Computed values

A vanadium-on-Mg substitution in tetragonal CdMgTe₂ (No. 122) (in the growth that favours it most) was studied in r²SCAN+rVV10 with HSE06 band edges, where its formation energy with Fermi level at valence band top (charge +3) equals 0.87 eV, its formation energy with Fermi level at valence band top (charge +2) equals 0.27 eV, its formation energy with Fermi level at valence band top (charge +1) equals 0.00 eV, its formation energy with Fermi level at valence band top (charge 0) equals 1.13 eV and its formation energy with Fermi level at valence band top (charge -1) equals 3.71 eV.

A Pr vacancy in tetragonal Sc₂Pr₂BaO₇ (No. 136) was studied in r²SCAN with HSE06 band edges (remark: further charges may be stable; 4f levels left out), where its transition level above valence band (+1/0) equals 0.90 eV, its transition level below conduction band (+1/0) equals 4.27 eV, its transition level above valence band (0/-2) equals 1.24 eV, its transition level below conduction band (0/-2) equals 3.94 eV, its transition level above valence band (-2/-3) equals 1.53 eV and its transition level below conduction band (-2/-3) equals 3.65 eV.

A Si-on-Li antisite in orthorhombic LiSi₂N₃ (No. 36) was studied in HSE06 (remark: further charges may be stable), where its transition level above valence band (-1/-2) equals 4.53 eV, its transition level below conduction band (-1/-2) equals 1.97 eV, its transition level above valence band (-2/-3) equals 5.50 eV and its transition level below conduction band (-2/-3) equals 1.00 eV.

monoclinic MoMgCa₂O₆(10-1) (No. 14) (top layer O, then O, from the bulk band edges) was studied in r2SCAN, where its electron affinity equals 4.18 eV.